First-principles data

Compound  Symmetry  System  Functional  Remark  Electron effective mass [m_0]
KIrS2  R-3m, #166  -  LMBJ  -  0.56
C10H10Ru  Pnma  +3% shear strain between [100] and [001]  LAK  -  1.20
KAsTi2O6  Amm2, #38  at 6 GPa  TPSS  doubtful  1.00
BaSeCl  C2/m  -  r²SCAN  -  1.27
Cs2Na2HfSe4  C222, #21  -  AM05  -  0.44
Mg2STe  R3m, #160  -  PBEsol  -  0.23
cubic Cs2AgBiBr6  -  +2.4% biaxial strain in the (001) plane, other dimensions held  SCAN  -  0.29
Cd3HgSeS3  Ima2, #46  -  PBEsol  -  0.05
Ba5Bi2OSe  P4/mmm  -  SG4  -  0.15
Mn2RuC6N6  P-31m, #162  -  PBEsol  doubtful  1.83
cubic CsPbBr3  -  +0.5% uniaxial strain along [110]  PBEsol  -  0.19
Al2Se3S2  Cm, #8  -2% uniaxial strain along [010]  PBEsol  -  0.58